Crystal  Space group  Functional  Remark  Effective mass of electrons [m_0]
Al1 K1 Te2  C2  vdW-DF3-opt1  -  0.72
Ca3 F8 Hg1  Pm-3m  LDA  -  0.59
Cd1 Hg3 Mg1 O5  P1  r2SCAN+rVV10  -  0.33
zirconium germanate  I4₁/amd  optPBE-vdW  -  0.58
Cd1 O6 Ra2 Se1  Fm-3m  r²SCAN  doubtful: the gap is so narrow that the bands may be inverted  0.15
Pb3 S4 Zn1  Amm2  GGA-PBEsol  -  0.16
MgCd4S5  I-4m2  GGA-PBEsol  -  0.15
CsPbSb  R3m  r²SCAN  -  0.75
N2 O1 Zr2  I4/mmm  GGA-PBEsol  doubtful  0.32
Cd2 In6 O12 Sr2 Te1  Fmm2  r²SCAN  -  0.30
Ag2 Hf1 Te4 Zn1  I-4  HSE  -  0.46
Mg1 Pb4 S1 Se4  R3m  HSE  -  0.67
Cl2 Sr2 Te1  P-3m1  r²SCAN  -  0.54
ordered Ga₀.₈Al₀.₂As  R3m  r²SCAN  -  0.07
Bi1 In2 Ni4 Sb1 Ti4  I-4  WC  doubtful  0.76
Bi2 Pb1 S4  R-3m  r2SCAN+rVV10  -  0.24